crystal & case & method & remark & A$_{iso}$(⁶⁹Ga) [MHz] & dipolar hyperfine coupling T(⁶⁹Ga) (A∥ = A$_{iso}$ + 2T) [MHz] \\
\hline
alpha-gallium nitride & mercury on the gallium site, charge +1, spin 1, about Cs symmetry, nucleus: Ga with 4 N at 1.93 to 1.96 Å, 3.92 Å from the atom with the most spin, mean of 2 alike & HSE06 & the isotropic part lacks core polarization & -18.0 & 1.13 \\